wurtzite ZnO, O vacancy defect neighboring an O vacancy defect, charge +1, spin 1/2, about C1 symmetry, nucleus: Zn with 3 O at 1.94 to 1.95 Å, with the most spin
functional: r2SCAN on HSE06 geometries
remark: this charge is never the stable one
⁶⁷Zn quadrupolar coupling constant CQ: 38.2 MHz
Voronoi spin population of the atom: 0.175 electrons